Formula  System  Method  Remark  Isotropic ⁶⁷Zn hyperfine coupling [MHz]  Principal ⁶⁷Zn hyperfine value (smallest in size) [MHz]  Principal ⁶⁷Zn hyperfine value (middle in size) [MHz]  Principal ⁶⁷Zn hyperfine value (largest in size) [MHz]
low-density a-InGaZnO₄ model with ρ = 5.53 g·cm⁻³  Zn atom (neighbours O at 1.94, 1.99, 2.01 and 2.02 Å; nearest metal Zn at 2.92 Å; 2.48 Å from the defect) at interstitial H (charge 0; as H on metal; nearest metals Zn at 1.8 Å, Zn at 1.8 Å, Zn at 2.5 Å, Zn at 2.6 Å and Ga at 2.8 Å)  HSE06 on r²SCAN geometries  a learned potential made the glass; the structure isn't a minimum in HSE06; the isotropic part lacks core polarization; this form is never the stable one in HSE06  -7.5  -6.8  -7.5  -8.2